Calculated properties

tetragonal Al3PdLa (space group I4mm, No. 107) was studied in r2SCAN meta-GGA (remark: metallic, and in good metals electrons carry most of the heat), where its bulk-to-shear modulus ratio equals 1.93, its speed of longitudinal sound waves equals 5.37 km s⁻¹, its transverse elastic wave velocity v_t equals 2.97 km s⁻¹, its average sound velocity equals 3.31 km s⁻¹, its θ_D equals 360 K and its glass limit of κ_lat equals 0.84 W/mK.

Within r²SCAN+U, perovskite potassium nickel trifluoride (space group Pm-3m, No. 221) is found to have a bulk-to-shear modulus ratio of 1.86, a speed of longitudinal sound waves of 6.10 km s⁻¹, a transverse elastic wave velocity v_t of 3.41 km s⁻¹, an average sound velocity of 3.80 km s⁻¹, a θ_D of 481 K and a glass limit of κ_lat of 1.3 W/mK. When it is measured, the longitudinal speed of sound is 6.049 km/s (perovskite, 298 K, Hill average of measured single-crystal constants, ultrasonic pulse), the transverse speed of sound is 3.382 km/s (perovskite, 298 K, Hill average of measured single-crystal constants, ultrasonic pulse) and the Debye temperature is 478 K (cubic perovskite, 298 K, from elastic constants, from Hill-average sound velocities, ultrasonic pulse).